r²SCAN on r²SCAN+rVV10 geometries run on bare Ru(0001), surface Ru atom (bonded to 9 Ru, and to S of the adsorbate; level with the adsorbate-free surface's top heavy atom; one of 2 alike) beside intact adsorbed BuSH, coverage 0.99 per nm² (remark: at best metastable, as a reacted form is lower) finished: Ru Bader charge (ground state) = 0.01 e, final-state Bader charge of Ru, including the core-hole charge = -0.27 e